compound; functional; remark; thermochemical threshold at 0 K [eV]
the gas-phase dissociative electron attachment e⁻ + La(NMe2)2(OH) → La(NMe2)(OH)⁻ + NMe2; B2GP-PLYP-D3(BJ)//ωB97X-D3(BJ); not checked against measurements; 2.78